Calculated properties

Within SevenNet-l3i5 (machine-learned potential), Mg2ThS4 (space group Cmmm) is found to have a softest optical mode frequency at q = 0 (negative if unstable) of 61.42 1/cm.
MnFe2Al3 (space group P4/mmm) (at 12 GPa) was studied in PET-OMat-S (machine-learned potential) (remark: without LO-TO splitting), where its highest optical phonon frequency at Γ equals 382 1/cm.
Within DFT-LDA, Ti2TaNbCu8 (space group C2/m) is found to have a N(E) within ~0.4 eV of EF of 0.453 states/eV per atom.
BaSrF2 (space group R-3m) (-1.5% biaxial strain in the (0001) plane) was studied in DFT (PBEsol), where its mean atomic volume equals 26.9 A^3/atom.
Within PET-MAD-S 1.6 (machine-learned potential), Pt5InGe (space group P4/mmm, #123) is found to have an elastic stiffness constant C44 of 64.75 GPa, a Poisson's ratio (Hill) of 0.337, a longitudinal sound velocity vl (polycrystalline) of 3.869 km/s, a transverse wave speed cT in a polycrystalline solid of 1.920 km/s and a θD from elastic constants of 252.7 K.
Within hybrid DFT (HSE06), RbCdClBr2 (space group P2_1/m, #11) (+1.5% biaxial strain in the (001) plane, other dimensions held) is found to have a theoretical smallest valence-to-conduction band gap at the same k-point of 4.254 eV.
LuGeS (space group P4/nmm, #129) was studied in PET-MAD-S 1.6 (machine-learned potential), where its bulk modulus B equals 89 GPa.
ordered SnS0.25Se0.5Te0.25 (space group R3m, #160) was studied in rSCAN (remark: doubtful: it includes the strain energy of another functional's geometry), where its formation energy equals -0.37 eV atom⁻¹.
AgCuZnGeTe4 (space group I-4, #82) (+0.75% biaxial strain in the (001) plane) was studied in MACE-MPA-0 (machine-learned potential) (remark: without LO-TO splitting), where its highest optical phonon frequency at Γ equals 190 1/cm.
Li2BaCdSb2 (space group C2/m) was studied in DFT (PBEsol), where its formation energy equals -0.68 eV atom⁻¹.
KNa2VO8 (space group I-42m) was studied in hybrid DFT (HSE06) (remark: doubtful: it includes the strain energy of another functional's geometry), where its energy of mixing ΔE_mix (reference states: K3VO8 and Na3VO8, both in space group I-42m) equals 14.52 meV/atom.
Mn4ZnSSeTe3 (space group Cm, #8) was studied in DFT (r2SCAN) (remark: not the ground state), where its maximum local spin moment equals 4.546 μB.
Within SevenNet-0 (machine-learned potential), Ga2Al3O8 (space group C2/m, #12) (+1% biaxial strain in the (010) plane) (remark: without LO-TO splitting) is found to have a highest optical phonon frequency at Γ of 701 1/cm.
Within DFT (r2SCAN), ordered CdSn0.5Si0.5As2 (space group I-42m, #121) (+3.6% uniaxial strain along [100], other dimensions held) is found to have an average nearest-neighbor distance ⟨dNN⟩ of 2.506 angstrom, a smallest first-neighbour distance of arsenic of 2.409 angstrom and a first-shell As bond distance (max.) of 2.704 angstrom.
Experimentally, AlN (F-43m) has a band gap of 5.34 eV (zinc blende, indirect). Within WC, AlN (space group F-43m, #216) is found to have a theoretical E_gap of 3.19 eV.
Within DFT-LDA, Mg3Ir2Cu (space group Cmmm, #65) is found to have a N(E) within ~0.2 eV of EF of 0.240 states/eV per atom.
Within DFT (PBEsol), Zr2NbIn (space group P4/mmm, #123) is found to have a mean atomic volume of 20.6 A^3/atom.
VSe (space group P-6m2, #187) was studied in vdW-DF, where its N(E) within ~0.2 eV of EF equals 0.931 states/eV per atom and its Fermi-surface average of vF equals 2.857 10⁵ m/s.
Zn2Y2Cu2As3P (space group Cm) (+1% biaxial strain in the (001) plane) was studied in hybrid DFT (HSE06), where its theoretical smallest valence-to-conduction band gap at the same k-point equals 0.607 eV, its ΔE vs. the undeformed cell equals 1.691 meV/atom and its mean in-plane normal stress in the tension-positive convention equals 1.387 GPa.
Within DFT (PBEsol), Ti2N2Se (space group P-3m1, #164) is found to have a mean atomic volume of 12.6 A^3/atom.
Within hybrid DFT (HSE06), ZrNb2C2 (space group Immm, #71) is found to have a mean atomic volume of 13.9 A^3/atom.
Within DFT (r2SCAN), AsGa3N4 (space group R3m, #160) (on the lattice of InGa3N4) is found to have an average nearest-neighbor distance ⟨dNN⟩ of 1.970 angstrom and an As-site bond length averaged over the 4 nearest neighbours of 2.160 angstrom.
Within OFR2, InAlS2 (space group Ima2) is found to have a mean atomic volume of 23.2 A^3/atom.
Within DFT (PBEsol), Zr3PtCu2Zn3 (space group P-62m, #189) is found to have a ρ of 9.066 g/cm^3, an average nearest-neighbor distance ⟨dNN⟩ of 2.627 angstrom, a lattice constant a of 7.070 angstrom, a c-axis lattice parameter of 3.351 angstrom and a Cu-site bond length averaged over the 9 nearest neighbours of 2.685 angstrom.